When the reaction Co(C5H5)* + H2 → CoH(C5H5)* + H* (with that H on an atom that held the fragment) on a-SiO<sub>2</sub> (4.1 OH/nm²) bearing O-Co(C<sub>5</sub>H<sub>5</sub>)* formed by O-H* + Cp2Co → O-Co(C<sub>5</sub>H<sub>5</sub>)* + CpH (1.45 nm² supercell) is calculated with r2SCAN+rVV10 (remark: one patch of a glass that a learned potential made; the precursor's own reaction is doubtful; the slab has a lower form), the length of the new H-O bond in the product is 0.99 Å and the length of the new Co-H bond in the product is 1.52 Å. We ran r2SCAN+rVV10 on the reaction MoCl5 → MoCl4* + Cl* at a full inhibitor layer of aniline (bound by aniline → C6H6N* + ½ H2; 3.3 per nm²) on pristine Ru(10-10) (0.92 nm² supercell) (remark: its electronic state is in doubt; r2SCAN+rVV10's magnetism here may be an artefact; the inhibitors move aside, over an unknown barrier) and found that its d(Mo–Cl) of the reacting pair at the TS is 2.97 Å, its d(Mo–Ru) of the reacting pair at the TS is 3.91 Å and its d(Cl–Ru) of the reacting pair at the TS is 2.68 Å. When the reaction [C8H11O2Si]* + HfCp(NMe2)3 → NMe2* + [C8H11O2Si]Hf(C5H5)(NMe2)2* (HfCp(NMe2)3 = (cyclopentadienyl)tris(dimethylamido)hafnium) at a full inhibitor layer of trimethoxy(phenyl)silane (bound by SiPh(OMe)3 + H* → SiC8H11O2* + CH4O; 2.5 per nm²) on amorphous HfO<sub>2</sub> with 6.7 OH/nm² (1.19 nm² supercell) is calculated with HSE06-D3(BJ)//r2SCAN+rVV10 (remark: not checked against measurements; from a constrained structure, not a true saddle; one patch of a glass that a learned potential made), the transition-state energy relative to the separated reactants is 3.40 eV and the activation energy E<sub>a</sub> referenced to the adsorbed state is 4.23 eV. When the reaction Y(MeCp)3 → C18H20Y* + H* (by C-H scission; Y(MeCp)3 = tris(methylcyclopentadienyl)yttrium) at a full inhibitor layer of aniline (bound by aniline → C6H6N* + ½ H2; 2.7 per nm²), less one molecule per cell, on pristine W(110) (1.48 nm² supercell) is calculated with r2SCAN+rVV10 (remark: not checked against measurements), the ΔE, separated reactants → adsorbed products is -1.95 eV.